First-principles data

| Compound | Symmetry | Functional | Calculated bandgap [eV] |
|---|---|---|---|
| Ta2RuAl3 | P63/mmc | DFT-PBEsol | 0.00 |